We ran PBE on alpha-CsCl [Pm-3m] (+1.5% biaxial strain in the (110) plane) and found that its lowest zone-centre optic mode frequency (negative when imaginary) is 63.76 cm-1 and its average electronic part of the relative permittivity is 2.710. When unstrained CsCl (Pm-3m) is measured, the electronic permittivity is 2.6 (square of refractive index).
We ran PBEsol on α-PbO2-type SnO2 [Pbcn] (-1.5% uniaxial strain along [100]) and found that its lowest zone-centre optic mode frequency (negative when imaginary) is 136.9 cm-1, its average electronic part of the relative permittivity is 4.814 and its directionally averaged long-wavelength refractive index is 2.194. In experiments on unstrained SnO2 (rutile, P42/mnm), the electronic permittivity is 4 (directional average). In experiments on unstrained SnO2 (tetragonal, P42/mnm), the refractive index is 1.997 (293 K).